Calculated properties

Formula; Space group; System; Theory; Result
CsRb3Cu2Sn2; Pm; +0.5% biaxial strain in the (010) plane; GGA-PBEsol; "D(E) averaged from about 0.2 eV below to about 0.2 eV above EF 0.708 states/eV per atom; E_strained − E_unstrained 0.117 meV atom⁻¹; average in-plane normal stress (+ tensile, − compressive) 0.134 GPa"
Se1 Sn1 Te1; Immm; 4.5 GPa; r²SCAN+D3(BJ); D(E) averaged from about 0.2 eV below to about 0.2 eV above EF 0.147 states/eV per atom